## rearranged form of bare C54-TiSi2(001), after adsorbing 7.7 Cl per nm², periodic surface cell, 1.57 nm² in area
r²SCAN+rVV10 results
remark: a rebuilt layer, which a real surface needn't reach
work function: 5.55 eV
ΔΦ relative to the unmodified surface: 1.05 eV